According to GGA-PBEsol, La replacing Al in the Mo(110) / a-Al2O3 / Mo(110) stack with 6.2 O atoms per nm² in excess (interface 1, 2.4 Å from the electrode's outermost plane, site with 5 O neighbours, 8.9×10¹³ per cm²) (remark: one site in one model; not checked against measurements) has a formation energy at the electrode's Fermi level (against double hcp La and fcc Al) of 0.25 eV.
At the r²SCAN+rVV10 level, GaEt3 adsorbed on bare Co(0001) (coverage 1.19 per nm², reacted: split into GaC4H10 (on Co) and C2H5 (on Co), 1 Ga-C bond opened) (remark: this method missed its lab check; other products may be lower) shows a reactive adsorption energy relative to the gas-phase molecule (negative = exothermic) of -2.33 eV.
According to DFT-LDA, a bilayer of α-In2Se3-type Ga2Se3 (fourfold side down) sliding from AbBcA BcCaB to AbBcA CaAbC stacking (registry given bottom first, anions in caps) (remark: not checked against measurements; rough, as the gap is nearly or fully closed) has a change in the electrostatic potential rise from the vacuum below to the vacuum above of 15.4 mV, a switchable 2D polarisation (half the magnitude of the change in vertical dipole per unit area) of 0.068 pC/m and a peak interlayer shear stress (out of AbBcA BcCaB stacking) of 395 MPa.
At the GGA-PBEsol level, polar orthorhombic (Pca21) ZrO2 with Y on 6.25% of the cation sites and compensating vacancies on 1.56% of the O sites ((111) film at -3% biaxial strain, one quasi-random Zr30Y2O63 cell, single domain, axis 1 the long one and 3 along the polarization as counted from fluorite) (remark: not checked against measurements) shows a 33 component of the piezoelectric stress tensor e of -2.75 C m⁻², a 31 component of the piezoelectric stress tensor e of 0.02 C m⁻², a 32 component of the piezoelectric stress tensor e of -2.40 C m⁻², a 15 component of the piezoelectric stress tensor e of 0.09 C m⁻² and a 24 component of the piezoelectric stress tensor e of 1.03 C m⁻².
According to scalar-relativistic r²SCAN, an isolated pair of neutral P and Ar atoms (lowest electronic state found, relative to the separate atoms) (remark: not checked against measurements) has an E_int at R = 0.45 Å of 903.2 eV, an E_int at R = 0.5 Å of 673.8 eV, an E_int at R = 0.6 Å of 404.6 eV, an E_int at R = 0.7 Å of 263.9 eV, an E_int at R = 0.8 Å of 180.9 eV and an E_int at R = 0.9 Å of 124.3 eV.
According to r²SCAN + T-matrix and Boltzmann transport, a Ti-for-Ga substitution (Ti_Ga) in α-gallium(III) oxide (q = +1, defect density 1×10²⁰ cm⁻³, without phonon-carrier scattering) (remark: this method missed its lab check on dopants that give free carriers) has a mean phonon-defect scattering rate at 1.5 THz (mass perturbation only) of 0.023 ns⁻¹, a mean phonon-defect scattering rate at 2 THz (mass perturbation only) of 0.079 ns⁻¹, a mean phonon-defect scattering rate at 3 THz (mass perturbation only) of 0.51 ns⁻¹, a mean phonon-defect scattering rate at 4 THz (mass perturbation only) of 3.0 ns⁻¹, a mean phonon-defect scattering rate at 6 THz (mass perturbation only) of 10 ns⁻¹ and a mean phonon-defect scattering rate at 8 THz (mass perturbation only) of 15 ns⁻¹.
According to r²SCAN+rVV10, one N2 molecule in Ta2O5 with an amorphous structure (at the migration bottleneck of one glass model, inside a ring with 5 Ta and 5 O members, centred 1.31 Å from the nearest atom before gas insertion, tightest contact 2.41 Å from guest N to host O) (remark: a learned potential made the glass; bonds of the glass change) has a jump length across the barrier of 5.8 Å, a max. net displacement of a matrix atom in the diffusion jump of 2.2 Å, an energy barrier for that single jump from its higher-energy side at coarser settings of 1.38 eV and a single-jump Ea from the more stable side (coarser settings) of 2.93 eV.
At the r²SCAN level, Ag on Ti's site in rutile TiO2 (P42/mnm) (remark: the spin is unsure) shows an unpaired electron count at charge +1 of 0.0, an unpaired electron count at charge 0 of 1, an unpaired electron count at charge -2 of 1, an unpaired electron count at charge -3 of 0.0, a local magnetic moment on the Ag atom in charge state 0, within its PAW sphere of 0.35 Bohr magnetons and a local magnetic moment on the Ag atom in charge state -2, within its PAW sphere of 0.47 Bohr magnetons.
According to r²SCAN+rVV10 on rescaled rev-vdW-DF2 geometries, Hf in place of one Mo atom in the top plane of the Mo(110) surface (remark: the same calculation in rev-vdW-DF2 missed its lab check on pure metals) has a substitution energy of Hf for Mo relative to bulk Hf and bulk Mo of -1.14 eV and a ΔE_seg (this site minus the equivalent site at 4.4 Å depth) of -0.62 eV.
According to ωB97X-D3(BJ), gaseous Cu(acac)I (acac: acetylacetonate) has an electric dipole magnitude of 6.38 D.
According to PBEsol on r²SCAN+rVV10 geometries, an isolated slab with 6 metal-atom layers built from bulk P21/c HfO2 in the (-111) orientation (Hf-site In doping in the second metal layer, 2 In and 1 vacant O site per 44 Å² of film, uncapped) (remark: the same calculation in r2SCAN+rVV10 missed its lab check) has a segregation energy from the film's middle (negative if favorable) of -0.057 eV per In.
At the LAK on r²SCAN geometries level, an O atom (bonded to 2 In and 1 Ga; 2.96 Å from the defect) at an O vacancy holding one H (charge +1; as H on metal; the missing O was bonded to 3 In and 1 Ga; nearest metals In at 2.0 Å, Ga at 2.0 Å, In at 2.7 Å, In at 3.3 Å and Ga at 3.6 Å) in amorphous multicomponent oxide with In, Ga and Zn cations in a mole ratio of 2:1:1 (remark: such values missed their lab check; a learned potential made the glass) shows a nuclear quadrupole coupling constant C_Q of ¹⁷O of 4.05 MHz.
At the HSE06 on r²SCAN geometries level, a Ga atom (bonded to 4 O; 3.07 Å from the defect) at an O vacancy holding two H (charge +2; as one H on metal and a hydroxyl; the missing O was bonded to 4 In; nearest metals In at 2.3 Å, In at 2.3 Å, In at 2.3 Å, In at 2.6 Å and Ga at 3.6 Å) in low-density amorphous InGaZnO4 (5.53 g/cm³) (remark: such values missed their lab check; a learned potential made the glass) shows a quadrupole interaction constant C_Q of the ⁷¹Ga nucleus of 16.8 MHz.
At the harmonic transition-state theory on rev-vdW-DF2 level, *CH3CCH2 → *CH2CCH2 + *H on RuAl(100) (Al-terminated) (remark: this method missed its lab check on barriers) shows a log10 kf(200 °C) in s⁻¹ of 0.4, a log10 kf(300 °C) in s⁻¹ of 2.4, a log10 kf(400 °C) in s⁻¹ of 3.8 and a common logarithm of the rate constant of the back reaction in s⁻¹ per site, at 300 °C and unit coverages of 3.4.
According to RPBE-D3//r²SCAN+rVV10, NH3 adsorbed at the a-Si3N4 surface with 4.3 nm⁻² F and 4.3 nm⁻² NH (adsorbed without dissociation, 0.86/nm²) (remark: not checked against measurements; one small patch, and a learned potential made the glass; the surface is metastable, as it has a lower form) has a ΔE_ads (negative means binding) of -0.71 eV.
At the B3LYP-D4/C-PCM level, the fourth transition state in the aqueous cleavage of the Si-O bond of Si(NH2)3-OSiH3 (a cluster model of silicon oxynitride) by water (helped by H3PO4) (3 further explicit waters, etchant at 1 mol/L, associative path; at this point: H transfer) shows a length of the Si–O bond to the leaving group of 1.636 Å and a magnitude of the imaginary vibrational frequency of 890 cm⁻¹.